At the DFT (r2SCAN) level, VCr2Ir3 in Cmmm shows an average volume of vanadium atoms by Bader partitioning of 8.9 Å3, an average volume of chromium atoms by Bader partitioning of 9.4 Å3 and an average volume of iridium atoms by Bader partitioning of 17.9 Å3. According to DFT (r2SCAN), Sr4In2N in I4_1/amd has a PDOS(EF) of strontium 4d orbitals per eV per atom of Sr of 0.33, a PDOS(EF) of indium 5s orbitals per eV per atom of In of 0.010, a PDOS(EF) of indium 5p orbitals per eV per atom of In of 0.71 and a PDOS(EF) of nitrogen 2p orbitals per eV per atom of N of 0.047. According to r2SCAN+rVV10, ZnSiP in Cm has a mean net atomic charge of Zn from Bader analysis of 0.64 e, a mean net atomic charge of Si from Bader analysis of 0.49 e and a mean net atomic charge of P from Bader analysis of -1.13 e. According to DFT (r2SCAN), LaCo2Ge2 in P4/nmm has a resistivity–mean free path product along the worst axis of 32.5 ×10⁻¹⁶ Ω m². At the DFT (r2SCAN) level, Nb5N6 in P6_3/mcm shows a ħω_p (intraband, unscreened) of 2.81 eV, a minimum Drude plasma frequency over polarization directions of 2.66 eV, an energy of the lowest-lying plasmon of 15.59 eV, a solar-weighted absorptance of an optically thick sample of 52 %, a daylight transmittance of a 10 nm film of 26 % and a hyperbolic bandwidth of 0.00 eV. At the r2SCAN+rVV10 level, Rb4CuAuAs2 in C2/m shows a V/N of 30.8 Å3/atom. At the DFT (r2SCAN) level, Y3RuN in Cmcm shows a V/N of 20.1 Å3/atom. According to r2SCAN shifted to the HSE06 gap, alpha-europium(III) molybdate has a direct absorption edge (α = 1 μm⁻¹) of 3.14 eV, a computed E_onset − Eg of 0.01 eV, a direct absorption edge (α = 10 μm⁻¹) of 3.20 eV, an α_direct at λ = 589 nm of 0.00 per μm and a photovoltaic efficiency limit of a 0.5 μm film from direct optical transitions of 3.2 %.